Calculated properties

- amorphous Ta3N5, reaction Ta-N + HCl → Ta-Cl + H-N of one molecule with one Ta-N bond, at one 2.12 Å bond picked as typical, with the attacked Ta bonded to 6 N, and the leaving N to 4 Ta at angles of 88°, 99° and 171° to the bond, in the product: r2SCAN+rVV10 (remark: a learned potential made the glass; other bonds change too; the molecule splits at another bond first; the attacked bond doesn't fully break) Ta–N distance (attacked atom to leaving atom) 2.37 Å, Ta–Cl distance (attacked atom to the molecule's Cl) 2.42 Å, distance of the transferred hydrogen atom from the molecule's chlorine atom 3.53 Å, distance of the transferred hydrogen atom from the leaving nitrogen atom 1.03 Å
- wurtzite GaN, defect pair of P at the N position and a N-site vacancy (P_{N}–V_{N}), charge +1, C1 symmetry, local vibrational mode: the 2nd highest of 3, in a phonon gap: DFT-r2SCAN fractional contribution of the defect's phosphorus atom to the kinetic energy of the mode 0.75, kinetic energy fraction of the mode localized on a Ga neighbor at 2.22 Å from the defect P 0.12, kinetic energy fraction of the mode localized on a Ga neighbor at 2.20 Å from the defect P 0.08, angle between the c axis and the displacement of the defect P atom 75 deg
- antipolar Pbca phase of ZrO2 with Be substituted on 3.12% of the cation sites and 1.56% of the O sites vacant for charge compensation, coherent with the (001) plane of the polar phase at +2% biaxial strain, in its own most stable orientation, one SQS supercell (Zr31BeO63): r2SCAN+rVV10 (remark: not checked against measurements) min(a_pc, b_pc, c_pc) 4.942 Å, second-longest pseudocubic lattice parameter 5.179 Å, pseudocubic long-axis length 5.375 Å
- initially clean W(110) with 28.3 F atoms added per nm², recoil ejection of F from the surface, primary knock-on atom F in the topmost position, 1 F–W bond to the slab, directed along the normal toward vacuum, 0.85 nm² cell, 0 K: r2SCAN molecular dynamics (remark: not checked against measurements) estimated asymptotic outward kinetic energy of F for an initial recoil energy of 6.796 eV 0.21 eV, estimated asymptotic outward kinetic energy of F for an initial recoil energy of 9.292 eV 2.75 eV
- a-InGaZnO (In:Ga:Zn = 5:1:6), Zn atom (bonded to 4 O; 3.17 Å from the defect) at an O vacancy (charge +2; the missing O was bonded to 2 In and 2 Zn; nearest metals Zn at 2.1 Å, In at 2.2 Å, In at 2.3 Å, Zn at 2.4 Å and Zn at 3.2 Å): DFT-r2SCAN (remark: such values missed their lab check; a learned potential made the glass; the sign means little, as η is near 1) ⁶⁷Zn quadrupole coupling constant (C_Q) -27.2 MHz, EFG tensor asymmetry 0.96
- O vacancy in the near-interface region of amorphous Al2O3 on a single MoS2 layer, 1.5 Å deep in a-Al2O3, measured from interface 1: HSE06+D3(BJ) (remark: one site in one model; one charge is only metastable; this method missed its lab check) CTL (+1/0) referenced to the VBM of single-layer MoS2 2.23 eV
- a-InGaZnO (In:Ga:Zn = 2:3:1), In atom (bonded to 6 O; 3.77 Å from the defect) at interstitial H (charge +1; as a hydroxyl; nearest metals Zn at 2.5 Å, In at 2.7 Å, Zn at 2.7 Å, In at 2.8 Å and Ga at 3.1 Å): HSE06 on r2SCAN geometries (remark: such values missed their lab check, which had only other elements; a learned potential made the glass; includes a lasting rearrangement of the glass) C_Q (e²qQ/h) of ¹¹⁵In -257 MHz
- amorphous In-Zn oxide (In:Zn = 2:1), O atom (bonded to 3 In and 1 Zn at 2.09 to 2.21 Å), defect-free, quenched sample 5: r2SCAN with semicore states (remark: such values missed their lab check; a learned potential made the glass) ¹⁷O QCC (C_Q) 2.51 MHz
- O-covered Ir(111) (0.25 ML, fcc sites, 2×2), C atom (bonded to 2 H and O, and to Ir of the surface) of intact adsorbed HCHO, coverage 0.98 × 10¹⁴ cm⁻²: r2SCAN ΔSCF on r2SCAN+rVV10 geometries (remark: at best metastable, as a reacted form is lower) binding energy of the C 1s photoemission line (zero at the Fermi level, calibrated using one measured line) 284.25 eV
- gaseous GaCl2(OMe), name: dichloro(methoxo)gallium: G0W0@ωB97X-D3(BJ)//ωB97X-D3(BJ) (remark: not checked against measurements) electron binding energy of occupied level 8, numbered downward from the highest with degenerate levels taken together 15.8 eV, electron binding energy of occupied level 9, numbered downward from the highest with degenerate levels taken together 17.0 eV, electron binding energy of occupied level 10, numbered downward from the highest with degenerate levels taken together 22.5 eV, electron binding energy of occupied level 11, numbered downward from the highest with degenerate levels taken together 25.0 eV, electron binding energy of occupied level 12, numbered downward from the highest with degenerate levels taken together 25.4 eV, electron binding energy of occupied level 13, numbered downward from the highest with degenerate levels taken together 27.9 eV
- sapphire (Al2O3), Mo at the Al position (Mo_{Al}), M_tot = 1 μ_B at q = +2, M_tot = 2 μ_B at q = +1: DD-r2SCAN (remark: such values missed their lab check) Franck–Condon shift d_FC in charge state +2, from the geometry of charge state +1 1.25 eV, mean number of phonons emitted (Huang–Rhys factor) on relaxing in charge state +2 from the charge +1 geometry 15, effective phonon energy at charge +2, +2/+1 configuration coordinate 74 meV, Franck–Condon shift d_FC in charge state +1, from the geometry of charge state +2 1.30 eV, mean number of phonons emitted (Huang–Rhys factor) on relaxing in charge state +1 from the charge +2 geometry 17, effective phonon energy at charge +1, +2/+1 configuration coordinate 70 meV
- hydroxylated monoclinic HfO2(-111) slab carrying 2.3 terminal OH groups, 2.3 bridging OH groups and 2.3 H2O molecules per square nanometer of surface, F atom (bonded to Mo, and to Hf of the surface; accepting an H bond from O; F-Mo 2.12 Å, F-surface Hf 2.16 Å; one of 2 alike) of intact adsorbed MoF6, coverage 0.76 × 10¹⁴ cm⁻²: r2SCAN+rVV10 (remark: a bond of the surface opens) acceptor···H separation in the H bond accepted from O–H 2.13 Å, vertical distance above the highest heavy atom of the adsorbate-free surface -0.1 Å
- reaction [Zr(OH)2(H2O)6]²⁺ + C4H6O5 ⇌ [Zr(C4H4O5)(H2O)5]²⁺ + 3 H2O in aqueous solution, ligand, in any protonation state: L-malate: PBE0-D3(BJ)/SMD//B3LYP-D4 with no outer waters (remark: not checked against measurements, and ωB97M-V/SMD's mean absolute error on binding constants is 9.3 log units) log K at 25 °C 9.6
- self-trapped holes (a peroxide at charge +2) in amorphous In-Zn oxide (In:Zn = 5:1): HISS (remark: a learned potential made the glass; not checked against measurements, and a related check on crystals missed) site-to-site standard deviation of the +2/0 thermodynamic transition level (sites at the valence band edge) 0.30 eV, standard deviation σ of the height of the (+2/0) defect transition level above the valence band edge, over sites at the VB top 0.30 eV
- Ho-doped tetragonal (P42/nmc) HfO2 with Ho on 12.5% of cation sites and compensating vacancies on 3.12% of O sites, fully relaxed Hf28Ho4O62 supercell, one special quasi-random structure: DFT-r2SCAN (remark: not checked against measurements; the tetragonal cell is distorted, and is tetragonal only on average; the cell is held, and may deform if free) one third of the trace of the optical dielectric tensor 4.63
- abstraction reaction CH3 + Zr(N(CH3)2)4 → Zr(CH3NCH2)(N(CH3)2)3 + CH4 (gas phase): transition-state theory with Eckart tunneling on r2SCAN-D4//ωB97X-D3(BJ) (remark: not checked against measurements) log10 of the high-pressure-limit rate constant (cm³ molecule⁻¹ s⁻¹) at 100 °C -14.5, log10 of the high-pressure-limit rate constant (cm³ molecule⁻¹ s⁻¹) at 200 °C -14.1, log10 of the high-pressure-limit rate constant (cm³ molecule⁻¹ s⁻¹) at 300 °C -13.9, log10 of the high-pressure-limit rate constant (cm³ molecule⁻¹ s⁻¹) at 400 °C -13.6
- fluorinated β-Ga2O3(010), with 11.6 F per nm², reaction Ga(THF)2* + 3 F* → Ga vacancy + GaF3(THF)2(g) at a top Ga atom (originally bonded to 3 F and 2 O), 1.37 nm² cell: HSE06-D3(BJ)//r2SCAN+rVV10 (remark: not checked against measurements; a state may be metastable; the surface is metastable, as it has a lower form) etch product desorption energy 4.21 eV
- Si-I, defect pair of a substitutional Pt dopant and a substitutional S dopant (Pt_{Si}–S_{Si}), charge +1, spin 1/2, about C1 symmetry, nucleus: Si with 4 Si at 2.35 to 2.37 Å, 3.86 Å from the atom with the most spin, mean of 2 alike: PBEsol on HSE06 geometries (remark: the isotropic part lacks core polarization) isotropic part of the ²⁹Si hyperfine tensor -25.0 MHz, A_dip(²⁹Si) (A∥ = A_iso + 2A_dip) -3.64 MHz
- Si–N bond cleavage in the silicon nitride cluster model Si(NHSiH3)(NH2)2-NHSiH3 by two HF molecules in aqueous solution, 1 M pre-complexed etchant, +3 explicit H2O, associative route: ωB97M-V/SMD//B3LYP-D4 (remark: this method missed its lab check; the change with temperature is unreliable; probably overstates the barrier, as another protonated group would leave first; ωB97M-V's Si-N barriers are far below those from measured etch rates) Gibbs energy of activation at 80 °C taken as the largest increase from the reactants or any preceding minimum 46.2 kJ/mol, log10 of the per-bond transition state theory rate in s⁻¹ at 80 °C with 1 M preformed etchant complex 6.0
- Si0.5Ge0.5(100)(2×1) surface with one hydrogen atom bonded to each end of every dimer, Zr atom (in Cl3Zr; bonded to 3 Cl, and to Si of the surface) of the adsorbed product of the step Si-H* + ZrCl4 → Si-ZrCl3* + HCl, coverage 0.82 × 10¹⁴ cm⁻²: r2SCAN on r2SCAN+rVV10 geometries (remark: one random arrangement of the alloy; the product may have lower forms; less sure, as electrons probably drifted into a level that the hole pulls down) final-state partial charge on Zr from Bader analysis, including the charge of the core hole 1.80 e, Bader electron gain ΔN of the adsorbate in response to core ionization (overestimates the transferred charge) 0.79
- Hf0.5Zr0.5O2:Ag (6.25 cat%) in the monoclinic P21/c phase with compensating V_O on 4.69% of sites, fully relaxed Hf15Zr15Ag2O61 supercell, one special quasi-random structure: DFT-r2SCAN mean static dielectric constant at fixed strain 18.2, smallest principal value of ε_r^S (static) 15.6, middle principal static relative permittivity at fixed strain 19.1, largest eigenvalue of the static dielectric tensor at fixed strain 19.9
- 2H-AlN, defect pair of B at the Al position and B at the Al position (B_{Al}–B_{Al}), defect charge -1, electron spin 1/2, point symmetry ~C1: PBEsol on HSE06 geometries (remark: this charge is never the stable one) net spin magnetization summed over all Al sites 0.31 electrons, net spin magnetization summed over all B sites 0.42 electrons, net spin magnetization summed over all N sites 0.28 electrons
- interstitial W in amorphous Ta3N5, averaged over cells with only the lowest-energy site of each counted: DFT-r2SCAN (remark: not checked against measurements; a learned potential made the glass; charge or spin leaves the guest in some cells; an electronic state is unsure) ε(+4/+2) − E_v 1.27 eV
- amorphous gallium zinc oxide with an atomic Ga:Zn ratio of 2:1, Zn atom (bonded to 4 O; 3.87 Å from the defect) at interstitial H (charge -1; as a hydroxyl; nearest metals Ga at 2.4 Å, Zn at 2.7 Å, Ga at 2.8 Å, Ga at 3.0 Å and Ga at 3.0 Å): HSE06 on r2SCAN geometries (remark: such values missed their lab check; a learned potential made the glass; metals trap two of the electrons) ⁶⁷Zn quadrupole coupling constant (C_Q) 21.9 MHz